Compound & System & Functional & Remark & Result \\
\hline
normal Si–O bond near the SiO$_{2}$/SiC interface on the polar faces of the 4H polytype, in interface model 3 & 0.2 Å into the amorphous SiO2 from interface 1, the Si face, (0001), of 4H-SiC against SiO2, total charge 0, reaction: Si-O + H2O → Si-OH + H-O & r2SCAN & one path at one site in one model; not checked against measurements & initial-state energy, E$_{IS}$, with the lone neutral site and H$_{2}$O in the gas phase as the energy zero -0.28 eV; energy of the reaction-path end point relative to the neutral site and H$_{2}$O at infinite separation -0.48 eV \\
regular La-O bond near the a-La$_{2}$O$_{3}$/a-SiO$_{2}$ interface & 0.1 Å into the amorphous SiO2 from interface 1, total charge 0, reaction: La-O + H2O → La-OH + H-O & HSE06 & one path at one site in one model; the bonds that change differ from those named; not checked against measurements & initial-state energy, E$_{IS}$, with the lone neutral site and H$_{2}$O in the gas phase as the energy zero -0.51 eV; E$_{TS}$ relative to neutral site + H$_{2}$O(g) 2.27 eV; energy of the reaction-path end point relative to the neutral site and H$_{2}$O at infinite separation 2.06 eV \\